First-principles data

With mBEEF, we obtain for tetragonal Ba3PtO4 (#139) a calculated largest spacing between adjacent energy levels near the Fermi level of 2.338 eV and a calculated energy gap between occupied and unoccupied states of 2.338 eV.
With MS-PBEl, we obtain for a rubidium-on-cesium substitution (site 2 of 2) in trigonal Cs3As2Cl9 (#164) (1-in-6 replacement) a calculated largest spacing between adjacent energy levels near the Fermi level of 2.840 eV and a calculated energy gap between occupied and unoccupied states of 2.840 eV.
With r2SCAN+rVV10, we obtain for a neutral tellurium monovacancy in trigonal LiLuTe2 (#164) (36-site supercell) (remark: doubtful: the moment doesn't fit the electron count, so bands are partly filled on this k-mesh) a calculated largest spacing between adjacent energy levels near the Fermi level of 0.638 eV and a calculated energy gap between occupied and unoccupied states of 0.000 eV.
With rSCAN, we obtain for a chlorine-on-oxygen substitution (next to 1 W) in hexagonal WO3 (tungstia) (#193) (1-in-18 replacement) a calculated largest spacing between adjacent energy levels near the Fermi level of 1.282 eV and a calculated energy gap between occupied and unoccupied states of 0.000 eV. In experiments on undoped WO3 (phase not stated), the band gap is 2.7 eV (indirect, approximate).
With HSE06, we obtain for a neutral aluminum monovacancy (site 2 of 3) in tetragonal ordered Sc0.5Al0.5N (#99) (48-site supercell) (remark: doubtful: the moment doesn't fit the electron count, so bands are partly filled on this k-mesh) a calculated largest spacing between adjacent energy levels near the Fermi level of 0.545 eV, a calculated energy gap between occupied and unoccupied states of 0.000 eV, a total spin magnetic moment of the cell of 2 μB and a maximum spin magnetic moment on a single atom of 0.487 μB.
With r2SCAN+D4, we obtain for a sulfur-on-antimony substitution (next to 3 Al and 1 In) in monoclinic In4Al3P5Sb2 (#8) (1-in-4 replacement) a calculated largest spacing between adjacent energy levels near the Fermi level of 0.510 eV and a calculated energy gap between occupied and unoccupied states of 0.000 eV.
With LDA, we obtain for a neutral aluminum monovacancy in tetragonal ordered Sc0.5Ga0.25Al0.25N (#82) (32-site supercell) a calculated largest spacing between adjacent energy levels near the Fermi level of 2.132 eV and a calculated energy gap between occupied and unoccupied states of 0.000 eV.
With LDA, we obtain for rhombohedral CdIn2SnO6 (#146) a calculated largest spacing between adjacent energy levels near the Fermi level of 0.911 eV and a calculated energy gap between occupied and unoccupied states of 0.911 eV.
With r²SCAN, we obtain for In substituting for Ga (site 3 of 4) in Ga4B3As7 (Cm) (1 in 12) a calculated largest spacing between adjacent energy levels near the Fermi level of 0.287 eV and a calculated energy gap between occupied and unoccupied states of 0.287 eV.
Calculations on a neutral selenium monovacancy in orthorhombic YAgSeTe (#35) (32-site supercell) with r²SCAN yield a calculated largest spacing between adjacent energy levels near the Fermi level of 1.220 eV and a calculated energy gap between occupied and unoccupied states of 1.220 eV.
With HSE06, we obtain for trigonal InSiTe3 (#162) a calculated largest spacing between adjacent energy levels near the Fermi level of 0.937 eV and a calculated energy gap between occupied and unoccupied states of 0.937 eV.
Calculations on a lithium-on-mercury substitution in monoclinic ordered Cd0.75Hg0.25S0.75Se0.25 (#8) (1-in-4 replacement) with r2SCAN+D4 yield a calculated largest spacing between adjacent energy levels near the Fermi level of 1.185 eV and a calculated energy gap between occupied and unoccupied states of 0.000 eV.